DFT results

[Boltzmann equation in r2SCAN+U] V2HfSrO8 (space group C2/c, No. 15): wave-like tunneling fraction of the lattice thermal conductivity at 300 K from the Boltzmann transport equation with r2SCAN+U = 30.71 %, ratio of maximum to minimum directional lattice thermal conductivity at 300 K from the Boltzmann transport equation with r2SCAN+U = 1.60, smallest principal value of the lattice thermal conductivity tensor at 300 K from the Boltzmann transport equation with r²SCAN+U = 0.97 W/m-K, mode-averaged phonon linewidth normalized by frequency at 300 K in r2SCAN with a Hubbard U correction = 5.3 %, κ_l,avg at T = 300 K from r²SCAN+U = 1.24 W/m-K
[Boltzmann equation in r2SCAN+U] V2SiO5 (space group Fddd, No. 70): wave-like tunneling fraction of the lattice thermal conductivity at 300 K from the Boltzmann transport equation with r2SCAN+U = 6.89 %, mode-averaged phonon linewidth normalized by frequency at 300 K in r2SCAN with a Hubbard U correction = 1.4 %
[Boltzmann equation in r2SCAN+U] Pt2TiO6 (space group Pmn21): wave-like tunneling fraction of the lattice thermal conductivity at 300 K from the Boltzmann transport equation with r2SCAN+U = 3.15 %, ratio of maximum to minimum directional lattice thermal conductivity at 300 K from the Boltzmann transport equation with r2SCAN+U = 2.98, smallest principal value of the lattice thermal conductivity tensor at 300 K from the Boltzmann transport equation with r²SCAN+U = 7.57 W/m-K, mean relative phonon linewidth at 300 K (BTE, r2SCAN+U) = 2.16 %, average lattice thermal conductivity at 300 K from the Boltzmann transport equation with r2SCAN+U = 13.58 W/m-K
[Boltzmann equation in r2SCAN+U] W2V2BiTbO12 (space group Pc, No. 7): wave-like tunneling fraction of the lattice thermal conductivity at 300 K from the Boltzmann transport equation with r2SCAN+U = 15.28 %, mode-averaged phonon linewidth normalized by frequency at 300 K in r2SCAN with a Hubbard U correction = 2.0 %
[Boltzmann equation in r2SCAN+U] PtCuLa4Ba2O10 (space group Cmmm, No. 65): wave-like tunneling fraction of the lattice thermal conductivity at 300 K from the Boltzmann transport equation with r2SCAN+U = 19.69 %, mode-averaged phonon linewidth normalized by frequency at 300 K in r2SCAN with a Hubbard U correction = 3.1 %